Calculated properties

r2SCAN run on AgMg₂B₃ in Cmcm, #63 finished: bulk modulus = 118 GPa
r2SCAN run on NiYSb in P6₃mc, #186 finished: bulk modulus = 97 GPa
r2SCAN run on In₄RaSe₇ in C2/c, #15 finished: bulk modulus = 22 GPa
r2SCAN run on MoEr₂O₆ in P2/c, #13 finished: bulk modulus = 171 GPa
PBEsol run on TcMoSc₅C₇ in Amm2, #38 finished: bulk modulus = 179 GPa
r2SCAN run on BiSc₂Sb in R3̄m, #166 finished: bulk modulus = 67 GPa
r2SCAN run on Ni₂TaTe₂ in Pnma, #62 finished: bulk modulus = 36 GPa
r2SCAN run on Ta₂TiBi₂Ca₂O₁₂ in Pc, #7 finished: bulk modulus = 94 GPa
r2SCAN+rVV10 run on InZn₂PS₂ in P3m1, #156 finished: bulk modulus = 73 GPa
r2SCAN+U run on LaCuO3 in Cmme finished: bulk modulus = 122 GPa
r2SCAN+rVV10 run on KRhSe2 in R-3m finished: bulk modulus = 62 GPa
r2SCAN run on PdNiO₂ in R3̄m, #166 finished: bulk modulus = 198 GPa
r2SCAN+rVV10 run on NbInO₃ in R3̄, #148 finished: bulk modulus = 39 GPa
r2SCAN run on alpha-NaVO3 in C2/c finished: bulk modulus = 37 GPa
r2SCAN+U run on Ho13Cr5Sb6O42 in P-1 finished: bulk modulus = 188 GPa
r2SCAN+rVV10 run on L12 Ir₃Zr in Pm3̄m, #221 finished: bulk modulus = 299 GPa
r2SCAN run on Co2GaAl in Fm-3m finished: bulk modulus = 178 GPa
r2SCAN run on rock-salt LaO in Fm-3m finished: bulk modulus = 135 GPa
r2SCAN+rVV10 run on Sc₈Sb₇Te in Fm3̄m, #225 finished: bulk modulus = 73 GPa
r2SCAN+rVV10 run on YOI in Pnma, #62 finished: bulk modulus = 44 GPa
r2SCAN run on cubic perovskite TiSrO₃ finished: bulk modulus = 190 GPa; vs experimental value: bulk modulus = 176 GPa
r2SCAN run on CoMn₂B in Pnma, #62 finished: bulk modulus = 126 GPa
r2SCAN run on NbV2O7 in Pa-3 finished: bulk modulus = 85 GPa
r2SCAN run on IrZr₂ in I4/mcm, #140 finished: bulk modulus = 140 GPa
r2SCAN+rVV10 run on BiInSi2Te6 in P312 finished: bulk modulus = 24 GPa
r2SCAN+rVV10 run on ZrSe₂O₆ in Pa3̄, #205 finished: bulk modulus = 29 GPa
r2SCAN+rVV10 run on ZnMgTeSe in R3m, #160 finished: bulk modulus = 51 GPa
r2SCAN run on In₃AgHo₂ in P3m1, #156 finished: bulk modulus = 69 GPa
r2SCAN+rVV10 run on MgTe₉ in C2, #5 finished: bulk modulus = 26 GPa
r2SCAN run on ScYTe₃Se in P1̄, #2 finished: bulk modulus = 42 GPa
r2SCAN run on Pt₂Pd₃Ba₈ in C2/m, #12 finished: bulk modulus = 19 GPa
r2SCAN+U run on WV₂O₆ in P321, #150 finished: bulk modulus = 197 GPa